compound & symmetry & system & theory & remark & result \\
\hline
Ti2AlN & P6_3/mmc & H interstitial migration, at the top of the highest barrier on the 3D diffusion pathway, 1 N neighboring H & r2SCAN & - & shortest H-N interatomic distance 1.07 Å; shortest distance from H to any N site of the undistorted host lattice 0.97 Å; H jump distance 4.08 Å \\
amorphous multicomponent oxide with In, Ga and Zn cations in a mole ratio of 1:3:6 & - & Zn atom (neighbours O at 1.87, 1.96 and 1.98 Å; H at 1.77 Å; nearest metal Zn at 2.91 Å; 1.72 Å from the defect) at an O vacancy holding one H (charge +1; as H on metal; the missing O was bonded to 1 Ga and 3 Zn; nearest metals Zn at 1.7 Å, Zn at 1.9 Å, Zn at 2.2 Å, Ga at 2.9 Å and Zn at 2.9 Å) & r2SCAN & such values missed their lab check; a learned potential made the glass & ⁶⁷Zn NMR quadrupolar coupling parameter C_Q -18.4 MHz; quadrupole asymmetry parameter η 0.28 \\
regular Ga atom (as a self-trapping site) near the interface of amorphous SiO2 on amorphous InGaZnO4 (model 2) & - & 6.1 Å into the amorphous InGaZnO4 from interface 2, at a site bonded to 4 O, Fermi level at the VBM of amorphous InGaZnO4 & HISS & one site in one model; not checked against measurements & relative formation energy at q = 0, referenced to the neutral site as built 0.00 eV \\
monoclinic HfO2 & P21/c & In on Hf's site next to a vacancy of O, charge +2, spin 1/2, on the O site with 3 Hf at a mean 2.08 Å, about C1 symmetry, nucleus: O with 2 Hf at 2.03 to 2.16 Å and 1 In at 2.12 Å, 2.67 Å from the atom with the most spin & PBEsol on HSE06 geometries & - & isotropic ¹⁷O hyperfine constant A_iso -8.28 MHz; electron–nuclear dipolar coupling constant T for ¹⁷O (A∥ = A_iso + 2T) -15.5 MHz; ¹⁷O CQ -2.59 MHz; integrated spin magnetization in the atom's Voronoi volume 0.096 electrons \\